Q: What does PBEsol give for the La_Sr defect in orthorhombic SeSnSrTe (Pmm2) (1-in-8 replacement)?
A: The ΔE_sub is 0.23 eV.

Q: What does r2SCAN+D3(BJ) give for Li substituting for Bi in skippenite (Bi2Se2Te) (R-3m) (1 in 14)?
A: The ΔE_sub is 0.05 eV.

Task: estimate the PBEsol result for the Fe_V defect in cubic TeV3 (Pm-3n) (1-in-24 replacement).
Answer: ΔE_sub 0.95 eV

Q: What does PET-OMat-S (machine-learned potential) give for the Ga_Zn defect in orthorhombic MgSnZn (Cmc2_1) (1-in-8 replacement)?
A: The ΔE_sub is 0.08 eV.

Q: What does HSE06+D3(BJ) give for the Te_Se defect (next to 2 Pt and 1 Zr) in monoclinic HfPtSe8Zr2 (P2/m) (1-in-16 replacement) (remark: doubtful: it includes the strain energy of another functional's geometry)?
A: The ΔE_sub is 0.41 eV.

Task: estimate the WC result for the Li_Zn defect in rhombohedral Ga2Se6Zn3 (R3) (1-in-9 replacement) (remark: doubtful: it includes the strain energy of another functional's geometry).
Answer: ΔE_sub -0.07 eV

Q: What does HSE06 give for the Ir_Ge defect in hexagonal CoGeMn (P6_3/mmc) (1-in-12 replacement) (remark: doubtful: it includes the strain energy of another functional's geometry)?
A: The ΔE_sub is 2.65 eV.

Q: What does HSE06 give for the Ni_Co defect in tetragonal AgCoRu6 (P4/mmm) (1-in-4 replacement)?
A: The ΔE_sub is -0.30 eV.

Q: What does OFR2 give for the Ga_Si defect (next to 8 Mo and 2 Si) in monoclinic Mo5Si3 (C2/c) (1-in-12 replacement) (remark: doubtful: it includes the strain energy of another functional's geometry)?
A: The ΔE_sub is 0.64 eV.

Task: estimate the r2SCAN result for the B_N defect (4-fold site) in tetragonal Hf4N5 (I4/m) (1-in-20 replacement).
Answer: ΔE_sub 4.30 eV

Q: What does optPBE-vdW give for Te substituting for Se (6-fold site) in Sc6ZrSe8 (I4/mmm) (1 in 16)?
A: The ΔE_sub is 1.36 eV.

Q: What does MACE-MPA-0 (machine-learned potential) give for In substituting for Rh (site 1 of 2) in NbRh (Pmma) (1 in 12)?
A: The ΔE_sub is 1.39 eV.

Task: estimate the SevenNet-0 (machine-learned potential) result for the Si_Ga defect (3-fold site) in hexagonal Ba5Ga5Sn (P-6m2) (1-in-20 replacement).
Answer: ΔE_sub 0.27 eV

Q: What does AM05 give for the Ba_Sr defect in rhombohedral In2O6SnSr (R3) (1-in-4 replacement) (remark: doubtful: it includes the strain energy of another functional's geometry)?
A: The ΔE_sub is 0.67 eV.

Q: What does PBEsol give for the Cl_F defect in tetragonal CuF4Sr (I4/mcm) (1-in-16 replacement)?
A: The ΔE_sub is 2.18 eV.

Task: estimate the optB88-vdW result for Lu substituting for Ta in TaMoN (P4/nmm) (1 in 8) (remark: doubtful: it includes the strain energy of another functional's geometry).
Answer: ΔE_sub -1.05 eV

Q: What does PBEsol give for the Ga_Al defect (12-fold site) in monoclinic Al8Cu4Zr (C2/m) (1-in-16 replacement)?
A: The ΔE_sub is 0.16 eV.

Task: estimate the PBEsol result for the Hg_Al defect in antiperovskite AlCY3 (1-in-8 replacement).
Answer: ΔE_sub 0.00 eV

Q: What does LDA give for the C_O defect in tetragonal BiO2Y2 (I4/mmm) (1-in-10 replacement) (remark: doubtful: it includes the strain energy of another functional's geometry)?
A: The ΔE_sub is 9.49 eV.

Q: What does optPBE-vdW give for the Ag_Zn defect (site 4 of 6) in trigonal MgS2Se2Zn3 (P3m1) (1-in-18 replacement) (remark: doubtful: it includes the strain energy of another functional's geometry)?
A: The ΔE_sub is 2.09 eV.

Task: estimate the mBEEF result for Ti substituting for Ca (next to 3 Ca, 1 Mg and 12 Pd) in Ca3MgPd8 (R3m) (1 in 12) (remark: doubtful: it includes the strain energy of another functional's geometry).
Answer: ΔE_sub 1.37 eV

Task: estimate the r2SCAN result for the Ba_La defect in tetragonal Ge2LaMgRh (I-4m2) (1-in-5 replacement).
Answer: ΔE_sub 1.60 eV

Task: estimate the BEEF-vdW result for the Se_Sb defect (site 1 of 5) in trigonal AsGa5InSb5 (P3m1) (1-in-20 replacement) (remark: doubtful: it includes the strain energy of another functional's geometry).
Answer: ΔE_sub -0.34 eV

Task: estimate the rev-vdW-DF2 result for the Hf_Ti defect (site 2 of 3) in monoclinic MgNi6Ti5 (C2/m) (1-in-10 replacement) (remark: doubtful: it includes the strain energy of another functional's geometry).
Answer: ΔE_sub -0.04 eV